DFT results

When a (11-20) slab of CrInO2 (R-3m, no. 166) (9.0 Å thin film) is calculated with DFT-PBEsol (remark: doubtful), the density of states within about 0.2 eV of the Fermi level is 0.376 states/eV per atom.